When an isolated pair of neutral C and Mn atoms (lowest electronic state found, head-on collision, by centre-of-mass energy) is calculated with scalar-relativistic LDA (remark: not checked against measurements), the distance of closest approach (at 1000 eV) is 0.3318 Å and the distance of closest approach (at 3000 eV) is 0.2052 Å. When an N vacancy near the interface of Si3N4 on the polar faces of GaN (N-face (000-1) GaN/a-Si3N4 interface 2, site 1.4 Å into the Si3N4, bonded to 3 Si) is calculated with HSE06 (remark: one site in one model), the net spin moment (charge state -1) is 0.00 μB and the shortest distance across the vacancy, Si-Si (charge state -1) is 2.38 Å. We ran scalar-relativistic r²SCAN on an isolated neutral Si–Cs atom pair (interaction energy as a fraction of the bare internuclear repulsion, lowest state identified) (remark: not checked against measurements) and found that its screening function (0.6 Å apart) is 0.0456, its screening function (0.7 Å apart) is 0.0324, its screening function (0.8 Å apart) is 0.0234, its screening function (0.9 Å apart) is 0.0175, its screening function (1 Å apart) is 0.0135 and its screening function (1.1 Å apart) is 0.0106. We ran ωB97M-V//r²SCAN+rVV10 on SiCl4 on the pristine TiO2-terminated (001) surface of tetragonal SrTiO3 (coverage 0.83 per nm², reacted: split into SiCl2 (on O and Ti) and 2 × Cl (on Ti), 2 Si-Cl bonds opened) (remark: not checked against measurements; the real surface's reconstruction is left out; other products may be lower) and found that its reactive adsorption energy from the gas (negative if exothermic) is -3.54 eV. We ran ωB97M-V/SMD//B3LYP-D4 on the first transition state in the aqueous cleavage of the In-Sb bond of InCl2(H2O)-SbH2 (a cluster model of InSb) by acid hydrolysis with H3O⁺ (3 further explicit waters, etchant at 1 mol/L, hydrolysis; at this point: 2 H transfers) and found that its In-Sb Wiberg bond order (bond to the leaving group) is 0.83, its intrinsic atomic orbital charge on the central In is 1.09 e and its intrinsic atomic orbital charge on the leaving Sb is 0.48 e. We ran HSE06 on r²SCAN geometries on a Zn atom (bonded to 5 O; 3.12 Å from the defect) at interstitial H (charge -1; as H on metal; nearest metals Zn at 1.6 Å, In at 2.1 Å, Zn at 2.6 Å, Zn at 2.7 Å and Zn at 3.1 Å) in amorphous indium gallium zinc oxide with an atomic ratio of In:Ga:Zn = 3:1:2 (remark: such values missed their lab check; a learned potential made the glass; usually not the lowest form at this charge) and found that its quadrupole coupling C_Q of ⁶⁷Zn is -20.6 MHz. When monoclinic HfO2, space group P21/c, doped with ytterbium (6.25% of cation sites) and containing 1.56% compensating oxygen vacancies (0 GPa, Hf30Yb2O63 quasirandom supercell, single configuration) is calculated with HSE06 on r²SCAN+rVV10 geometries (remark: not checked against measurements; 4f levels left out), the highest filled level relative to the polar Pca21 phase's (aligned at the anions) is 0.02 eV and the lowest empty level relative to the polar Pca21 phase's (aligned at the anions) is 0.21 eV. When gaseous Al(OEt)⁺ (doublet, cation of: ethoxoaluminium) is calculated with ωB97X-D3(BJ), the zero-point energy is 1.935 eV. When the CoCp(CO)2/Si2H6 thermal ALD process for CoSi on Co/Si-terminated CoSi(100) (doses: 10 Pa for 2 s then 100 Pa for 10 s, with 5 s purges) is calculated with a mean-field microkinetic model on RPBE//rev-vdW-DF2 (worse than guessing on published processes) (remark: this model missed its lab check; growth from the precursor alone may be false; the model has no sink for the precursor's carbon, so any that stays limits growth; no growth of CoSi, with solid C favoured; that may be false, as this functional puts deposition too far uphill), the net Co growth per cycle (200 °C) is 0.00 atoms/nm², the net Si growth per cycle (200 °C) is 0.00 atoms/nm², the net Co growth per cycle (300 °C) is 0.061 atoms/nm² and the net Si growth per cycle (300 °C) is 0.12 atoms/nm². We ran PBEsol ΔSCF on r²SCAN+rVV10 geometries on an Al atom (bonded to 2 C and Cl) of gaseous chlorodimethylaluminium (AlMe2Cl) (isolated gas-phase molecule) (remark: its lab check passed, but lacked some of these elements; its calibration, in a metal, may not carry over) and found that its core-level Al 2p3/2 binding energy (from the vacuum level, calibrated to one measured line) is 80.37 eV. We ran r²SCAN+rVV10 on bare monoclinic ZrO2(-111) (remark: a thin slab's edges, which may be those of its other face) and found that its valence band maximum relative to the vacuum level is -6.85 eV and its conduction band minimum relative to the vacuum level is -2.73 eV. When an isolated neutral Mn–Au atom pair (lowest electronic state found, unrestricted calculation) is calculated with scalar-relativistic ωB97M-V (remark: unlike r2SCAN's), the net number of unpaired spins (0.5 Å apart) is 0.00 and the net number of unpaired spins (1.3 Å apart) is 2.